Calculated properties

r2SCAN+rVV10 predicts that C18H16O6 [#2] has an energy above hull of 246 meV/atom, a cohesive energy of 5.10 eV/atom and a density of 1.50 g/cm³.
r2SCAN+U gives cobalt(III) phosphate [#29] an energy above hull of 71 meV/atom and a density of 2.80 g/cm³.
r2SCAN shifted to the HSE06 gap gives In10S14Sn [#6] a refractive index at 589 nm (along b) of 3.04, a refractive index at 589 nm (at 47° from a) of 3.13 and a refractive index at 589 nm (at 36° from c) of 3.18.
hybrid DFT (HSE06) predicts that Ni4O9Pd2 [#165] has a sizes of the largest moments within atomic spheres (Ni) of 1.61 μB.
hybrid DFT (HSE06) predicts that InRh5S8 [#216] has a theoretical band gap of 0.51 eV.
Experimentally, MnF3 (monoclinic, C2/c) has an ordered moment of 4 μB (for Mn, 4.2 K). r2SCAN+U gives manganese(III) fluoride [#221] a site moments (Mn) of 3.47 μB.
DFT (r2SCAN) predicts that hexagonal Laves phase Os2Y has an elastic constant (C11) of 296 GPa, an elastic constant (C12) of 209 GPa, an elastic constant (C13) of 186 GPa, an elastic constant (C33) of 276 GPa and an elastic constant (C44) of 57.0 GPa.
DFT (r2SCAN) predicts that Ag2Ga3Zn3 [#12] has a mean Bader charge (Ag) of -0.28 e, a mean Bader charge (Zn) of 0.15 e and a mean Bader charge (Ga) of 0.04 e.
r2SCAN+U+rVV10 predicts that I6Rb2TlV [#148] has an electrons per atom (filled shells, Rb 4p) of 6.0, a band centre from the valence band top (filled shells, Rb 4p) of -10.29 eV, an electrons per atom (filled shells, Tl 6s) of 1.9, a band centre from the valence band top (filled shells, Tl 6s) of -4.04 eV, an electrons per atom (filled shells, Tl 6p) of 1.0 and an electrons per atom (filled shells, V 3d) of 3.5.
DFT (r2SCAN) gives AgF5Ge [#15] a nearest neighbours (Ge–F) of 1.76 Å and a nearest neighbours (Ag–F) of 2.38 Å.
DFT (r2SCAN) predicts that BaF4ORu [#57] has a mean Bader basin volume (Ba) of 23.1 Å³, a mean Bader basin volume (Ru) of 10.6 Å³, a mean Bader basin volume (O) of 12.1 Å³ and a mean Bader basin volume (F) of 13.3 Å³.
DFT (r2SCAN) predicts that Mg5Pt10Si16 [#216] has a unscreened plasma energy of free electrons of 1.62 eV, a lowest plasmon of 20.26 eV, a sunlight absorbed by an opaque piece of 53 %, a daylight through a 10 nm film of 25 % and a mean interband ε2 from 800 to 2500 nm of 15.
r2SCAN shifted to the HSE06 gap gives AlCa11P9 [#45] a theoretical onset above band gap of 0.24 eV, an onset of direct absorption at 10 per μm of 2.62 eV, a direct absorption at 589 nm of 0.00 per μm and an efficiency of an ideal solar cell 0.5 μm thick by direct absorption of 12.3 %.
hybrid DFT (HSE06) gives I3La4Si4 [#12] a theoretical band gap of 0.00 eV.
DFT (r2SCAN) predicts that Au4NiY5 [#123] has a bulk modulus of 94 GPa.
DFT (r2SCAN) gives Ac3BiO14Sn4 [#166] an energy above hull of 0.0 meV/atom, a cohesive energy of 5.46 eV/atom, a density of 8.26 g/cm³ and a formation energy with spin-orbit coupling of -2.450 eV/atom.
DFT (r2SCAN) gives BaGa3In [#107] a wavelength (dip in reflectance) of 570 nm and a reflectance (dip in reflectance) of 57 %.
r2SCAN+rVV10 gives beta-K2Te2 [P63/mmc] a bulk over shear modulus of 2.04, a longitudinal sound speed of 2.70 km/s, a transverse sound speed of 1.47 km/s, a mean sound speed of 1.64 km/s, a Debye temperature of 142 K and a minimum lattice thermal conductivity of 0.27 W/(m K).
DFT (r2SCAN) gives MgIn [C2/m] a quadrupole coupling size (In) of 177 MHz and a highest NQR line (In) of 29.4 MHz.
DFT (r2SCAN) gives Ba3O9Sn2Ti [#164] a bulk over shear modulus of 1.56, a longitudinal sound speed of 6.70 km/s, a transverse sound speed of 3.94 km/s, a mean sound speed of 4.37 km/s, a Debye temperature of 544 K and a minimum lattice thermal conductivity of 1.4 W/(m K).
DFT (r2SCAN) predicts that NdOF [Pnma] (remark: 4f levels left out) has a gap slope with pressure of 10.5 meV/GPa, a theoretical gap slope with log volume of -1.32 eV, a theoretical least direct gap slope with log volume of -2.53 eV and a hydrostatic bulk modulus of 126 GPa.
r2SCAN+rVV10 predicts that Cs4HfSe4 [I-42m] has a gap slope with pressure of -35.8 meV/GPa, a theoretical gap slope with log volume of 0.63 eV, a theoretical least direct gap slope with log volume of 0.63 eV and a hydrostatic bulk modulus of 17.5 GPa.
r2SCAN + SOC predicts that Mg(NH3)2Br2 [Pnma] has a valence spin splitting of 0.00 meV, a valence spin splitting coefficient α of 0.00 eV Å, a conduction spin splitting of 0.00 meV and a conduction spin splitting coefficient α of 0.00 eV Å.
r2SCAN+rVV10 gives Mn2SeTe2 [#166] a reflectance (450 nm) of 31 %, a reflectance (550 nm) of 37 %, a reflectance (633 nm) of 43 % and a reflectance (650 nm) of 44 %.